DFT results

| Compound | Symmetry | System | Functional | Computed band gap [eV] | expt. |
|---|---|---|---|---|---|
| TiPd4Ni3Ge4 | P-42m | (001) surface, 6.4 Å film | HISS | 0.00 | - |
| hexagonal MnNi₃ | P6₃/mmc | (0001)-oriented surface, 6.1 Å film | hybrid DFT (HSE06) | 0.00 | bulk MnNi3 (ordered fcc, Pm-3m): band gap = 0 eV (metallic, no gap) |
| MnFeAl | I4mm | - | DFT (LDA) | 0.00 | - |
| Hf2Co2Au | P4/mbm | (100) surface, 10.4 Å film | DFT (LDA) | 0.00 | - |